Computed values

| crystal | symmetry | method | evGW0 direct band gap [eV] |
|---|---|---|---|
| orthorhombic Sr₂BN₂Cl | Pnma | evGW0 from r2SCAN | 5.13 |
| CaB2O2(OH)4 | C2/c | evGW0 from r2SCAN | 9.62 |